rev-vdW-DF2 predicts that the Si-terminated (021) surface of C49-TiSi2 containing one H-on-Ti point defect at a depth of 1.3 Å (axes a < c < b, H sits at the side of the vacancy, whose formation is included) (remark: this method missed its lab check on pure metals; the real surface would probably be partly covered by its own adatoms; metastable, as the impurity lies lower away from the site) has an energy to substitute H for Ti, with H from ½ H2(g) and Ti returned to Ti(s) of 2.90 eV and a segregation energy relative to the equivalent site 4.5 Å below the surface (negative if this site is favored) of -0.79 eV.
BEEF-vdW on rescaled rev-vdW-DF2 geometries predicts that one substitutional Ir in the first layer of Ni(111) in its ferromagnetic state (remark: the same calculation in rev-vdW-DF2 missed its lab check on pure metals) has an Ir-for-Ni substitutional energy E_subst (reference states: pure solid Ir, pure ferromagnetic solid Ni) of 0.07 eV and a segregation energy relative to the equivalent site 4.0 Å below the surface (negative if this site is favored) of -0.03 eV.